First-principles data

crystal	space group	theory	remark	formation energy from the elements [eV/atom]
Mg3HfTi2N6	C2/m	PET-OMat-S (machine-learned potential)	-	-1.41
RbLi2PBr6	R-3	optB88-vdW	-	-1.56
SrLaRu2Sn2	P4mm	r2SCAN+SOC	-	-0.50
Na2MnSnCl6	R3	LDA	doubtful: it includes the strain energy of another functional's geometry	-1.40
MoCu	Amm2	HSE	doubtful: it includes the strain energy of another functional's geometry	0.38
ZrTiSi	I4/mmm	LDA	-	-0.84
NiAu2Ga	Pmmm	GGA-PBEsol	-	-0.04
TlCu3O2	P2	MACE-MPA-0 (machine-learned potential)	-	-0.51
Hf3Ru2Au	P4/mmm	WC	doubtful: it includes the strain energy of another functional's geometry	-0.66
SrMg2O3	Immm	GGA-PBEsol	-	-2.71
Ba2ZnGe	Fm-3m	SevenNet-0 (machine-learned potential)	-	-0.36
aluminum thiophosphate	I-4	GGA-PBEsol	-	-0.58